First-principles data

* monoclinic Ni8ScLa3 (Cm, monoclinic): r2SCAN length of lattice vector a 8.802 Å, cell parameter along the b axis 5.082 Å, c-axis length 8.852 Å
* orthorhombic Zn2Au5Mn (Pbam, orthorhombic): r2SCAN length of lattice vector a 5.643 Å, cell parameter along the b axis 11.24 Å, c-axis length 4.128 Å
* hexagonal RuY6Sb2 (P-62m, hexagonal): r2SCAN length of lattice vector a 8.222 Å, c-axis length 4.204 Å, mass density 5.924 g/cm³, mean distance to the closest neighbouring atom 3.080 Å, shortest nearest-neighbor distance 2.864 Å
* monoclinic ordered Ga0.6Al0.4As0.6Sb0.4 (Cm, monoclinic), arsenic-site tellurium (next to 1 Al and 3 Ga), 1-in-9 replacement: r2SCAN length of lattice vector a 13.80 Å, cell parameter along the b axis 4.229 Å, c-axis length 10.18 Å, mean distance between the dopant and its 4 nearest neighbours 2.732 Å, per-atom volume change ΔV/V_0 2.366 %
* orthorhombic Cu2CoTi (Fmmm, orthorhombic): r2SCAN length of lattice vector a 4.877 Å, cell parameter along the b axis 4.874 Å, c-axis length 8.033 Å, mass density 8.136 g/cm³, mean distance to the closest neighbouring atom 2.437 Å, mean Ti–neighbor distance (12 nearest neighbors) 2.577 Å
* Bi2Ge3O9 (P63/m), H substituting for O (next to 1 Ge), 1 in 18: HSE06 length of lattice vector a 7.149 Å, c-axis length 10.17 Å, average distance from the dopant site to its nearest neighbor 1.537 Å, per-atom volume change ΔV/V_0 3.262 %
* tetragonal Zn4NiRh3 (P4/mmm, tetragonal): r2SCAN length of lattice vector a 2.967 Å, c-axis length 11.70 Å
* trigonal ZnCuPtY3Mg3 (P3, trigonal): r2SCAN length of lattice vector a 7.563 Å, c-axis length 3.960 Å
* Ag3PSe4 (Pmn21), Ge substituting for Se (site 1 of 3), 1 in 16: PBEsol length of lattice vector a 7.710 Å, cell parameter along the b axis 7.291 Å, c-axis length 6.613 Å, average distance from the dopant site to its nearest neighbor 2.454 Å, per-atom volume change ΔV/V_0 -0.184 %
* monoclinic CoSc2SiGe (C2/m, monoclinic), scandium-site zirconium (6-fold site), 1-in-12 replacement: r2SCAN length of lattice vector a 9.906 Å, cell parameter along the b axis 3.943 Å, c-axis length 9.536 Å, mean distance between the dopant and its 6 nearest neighbours 2.832 Å, per-atom volume change ΔV/V_0 -0.134 %
* chalcopyrite InAgS2, indium-site gallium, 1-in-10 replacement: r2SCAN length of lattice vector a 5.880 Å, c-axis length 11.24 Å, mean distance between the dopant and its 4 nearest neighbours 2.297 Å, per-atom volume change ΔV/V_0 -1.348 %
* triclinic ordered Sn0.125Ge0.25Si0.625 (P1, triclinic), silicon-site boron (site 4 of 5), 1-in-30 replacement: r2SCAN length of lattice vector a 3.957 Å, cell parameter along the b axis 6.863 Å, c-axis length 6.877 Å, mean distance between the dopant and its 4 nearest neighbours 2.151 Å, per-atom volume change ΔV/V_0 -1.828 %
* anti-rutile Ti2N, titanium-site hafnium, doped with 6.25% hafnium: r2SCAN length of lattice vector a 4.964 Å, c-axis length 3.038 Å, mean distance between the dopant and its 3 nearest neighbours 2.158 Å, per-atom volume change ΔV/V_0 1.672 %
* cubic perovskite MnTlCl3, manganese-site copper, 1-in-6 replacement: r2SCAN length of lattice vector a 4.972 Å, mean distance between the dopant and its 6 nearest neighbours 2.460 Å, per-atom volume change ΔV/V_0 -1.862 %
* tetragonal Al4IrEuSi2 (P4/mmm, tetragonal), iridium-site rhodium, 1-in-4 replacement: PBEsol length of lattice vector a 4.164 Å, c-axis length 8.178 Å, mean distance between the dopant and its 8 nearest neighbours 2.494 Å, per-atom volume change ΔV/V_0 -0.263 %
* rhombohedral ordered GaP0.8Sb0.2 (R3m, rhombohedral): r2SCAN length of lattice vector a 3.949 Å, c-axis length 48.47 Å
* CdZn6Te7 (R3m), Cl substituting for Te (site 6 of 7), 4.76% Cl: r2SCAN length of lattice vector a 4.366 Å, c-axis length 75.01 Å, mean distance between the dopant and its 4 nearest neighbours 2.708 Å, per-atom volume change ΔV/V_0 0.041 %
* rhombohedral Sc3La2 (R-3m, rhombohedral), scandium-site lutetium (next to 3 La and 9 Sc), 1-in-21 replacement: r2SCAN length of lattice vector a 3.484 Å, c-axis length 41.47 Å, mean distance between the dopant and its 12 nearest neighbours 3.445 Å, per-atom volume change ΔV/V_0 0.470 %
* monoclinic V4O9Br (Cm, monoclinic), middle pair: PBEsol length of lattice vector a 11.41 Å, cell parameter along the b axis 7.183 Å, c-axis length 11.23 Å, shortest Br–Br distance 4.891 Å
* triclinic ordered Ga0.75Al0.25P0.875Sb0.125 (P1, triclinic): r2SCAN length of lattice vector a 3.919 Å, cell parameter along the b axis 8.759 Å, c-axis length 10.38 Å
* trigonal ordered Ta0.5Nb0.5N (P3m1, trigonal): r2SCAN length of lattice vector a 2.960 Å, c-axis length 22.41 Å
* rhombohedral SnGe2Si4 (R3m, rhombohedral): r2SCAN length of lattice vector a 4.007 Å, c-axis length 68.83 Å
* orthorhombic Co2Y5Si (Fmmm, orthorhombic), cobalt-site iron (site 1 of 2), 1-in-8 replacement: r2SCAN (remark: doubtful: the cells may be in different spin or electronic states, so their differences needn't come from the stated change) length of lattice vector a 10.44 Å, cell parameter along the b axis 10.49 Å, c-axis length 13.81 Å, per-atom volume change ΔV/V_0 2.380 %
* Ga3AlAs4 (R3m): r2SCAN length of lattice vector a 4.009 Å, c-axis length 78.55 Å